Computed values

Q: What does GW (G0W0@PBE) give for SrMg2N2 (P4mm) (-1% uniaxial strain along [100])?
A: The computed minimum direct energy gap is 2.144 eV.